Calculated properties

Crystal  Space group  Case  Functional  Remark  Work function [eV]
NbBSe  R-3m  ultrathin sheet, 1-layer slab  r2SCAN+D3(BJ)  doubtful  5.1
LaRu2GeP  I4mm  (100) surface, 8.3 Å film  SG4  -  3.9
(001) AgAl surface  Pmmn  9.4-Å-thick slab  r2SCAN  -  4.1
(010) Ba2IrPdIn4 surface  Amm2  11.3-Å-thick slab  r2SCAN  -  3.4
NbVS5  P21/m  sheet, 1 layer  LDA  -  5.0
Y6GaAs2  -  thin (10-10)-oriented layer, film thickness ~14 Å, plane indexed on the ordered lattice, Sc replacing the outermost Y atoms  HSE06  -  2.9
(010) V4Pd surface  Fmmm  4.2-Å-thick slab  r2SCAN  -  4.7
(010) Mg5VO6 surface  C2/m  4.5-Å-thick slab  LDA+U+SOC  doubtful  3.1
(001) Fe4Co surface  Fmmm  9.9-Å-thick slab  PBEsol  -  5.0
VNi6Ge6  P6/mmm  (10-11) surface, 7.5 Å film  PBEsol  -  4.8
In2Ga4Te3S3  -  Sb at the Te position (next to 1 Ga and 2 In) in a sheet, with 11.1% antimony  vdW-DF-C09  doubtful  5.2
(110) Mn2FePtNi2 surface  P4mm  3.8-Å-thick slab  PBEsol  -  4.7
Fe3Al2B2  Cmmm  (110) surface, 5.7 Å film  PBEsol  -  4.5
(001) Sc3Zr2Co2 surface  C2/m  22.3-Å-thick slab  BEEF-vdW  -  2.9
ZnIn2S4  P63mc  ultrathin sheet, 1-layer slab  r2SCAN  doubtful  6.6
(001) Ti2Sn surface  Pnma  12.8-Å-thick slab  r2SCAN  -  3.4
(110) MgHf2Zr surface  P4mm  8.8-Å-thick slab  r2SCAN  -  3.8
(001) InAl8 surface  I4/mmm  6.0-Å-thick slab  r2SCAN  -  4.5
BaPdAs  -  thin (11-20)-oriented layer, thickness ~9 Å, Pt replacing the outermost Pd atoms  rev-vdW-DF2  -  3.5
(11-20) FeCo3Pd2 surface  P3m1  5.2-Å-thick slab  r2SCAN  -  4.4
(110) NbMo2 surface  I4/mmm  6.7-Å-thick slab  r2SCAN  -  4.6
(11-20) Ta2VO6 surface  P-31m  7.7-Å-thick slab  LDA+U  -  4.6
(110) ordered ZrIn0.5Al0.5 surface  P4/mmm  4.3-Å-thick slab  HISS  -  3.8
(001) CuSbTe surface  Pnma  9.0-Å-thick slab  PBEsol  -  4.7
MgV4AlC2  P-6m2  (11-20) surface, 7.3 Å film  PBEsol  -  3.7
(110) Ba2As surface  Fm-3m  16.4-Å-thick slab  vdW-DF3-opt2  -  2.7
(001) CrPd3Au surface  C2/c  9.0-Å-thick slab  PBEsol  not the ground state  5.0
Fe4Al3  -  thin (001)-oriented layer, approximately 10 Å thick, {100} in cubic notation, with silicon replacing the outermost aluminum  HSE06  doubtful  4.5
(010) Sr2Cu surface  Pnma  4.3-Å-thick slab  HISS  -  2.5
MoMn2Ga  P4/mmm  (110) surface, 6.3 Å film  WC  doubtful  4.4
Mg3PdIn  -  thin (001)-oriented layer, film thickness ~9 Å, plane indexed on the ordered lattice, Al replacing the outermost In atoms  r2SCAN  -  3.8
(101) Sm2SbO2 surface  I4/mmm  3.7-Å-thick slab  PBEsol  -  3.8